Calculated properties

When tetragonal Ca1 F4 Pd1(100) (No. 140) (top layer 2 F, then CaPd) is calculated with r²SCAN, the direction-averaged surface stress (tensile positive) is 0.4 N/m.
We ran r2SCAN+rVV10 on tetragonal Ag2 Ba1 Bi1 P1(112) (No. 129) (top layer P, then Ag) and found that its direction-averaged surface stress (tensile positive) is 0.7 N/m.
When tetragonal Se4 Sn1 Zn2(001) (No. 121) (top layer a half layer of Sn, then 2 Se) is calculated with r2SCAN+rVV10, the direction-averaged surface stress (tensile positive) is 1.0 N/m.
When CsCl-type PdCu(111) (top layer a half layer of Pd, then Cu) is calculated with r²SCAN, the direction-averaged surface stress (tensile positive) is 1.3 N/m.
When monoclinic Ba2 O2 Sb2 Se3(20-1) (No. 12) (top layer Se, then Sb) is calculated with r2SCAN+rVV10, the direction-averaged surface stress (tensile positive) is 0.0 N/m.
When monoclinic Ge1 Na3 Te3(010) (No. 14) (top layer Na, then Te and Na) is calculated with r2SCAN+rVV10, the direction-averaged surface stress (tensile positive) is 0.1 N/m.
We ran r²SCAN on tetragonal In1 La2 Pd4 Sn3(112) (No. 115) (top layer PdSn, then La2Pd2InSn) and found that its direction-averaged surface stress (tensile positive) is 0.2 N/m.
We ran r²SCAN on the (120) surface of Ag2MgGeS4 (Pmn21) (ending in AgS over Mg, S and S) and found that its direction-averaged surface stress (tensile positive) is 0.1 N/m.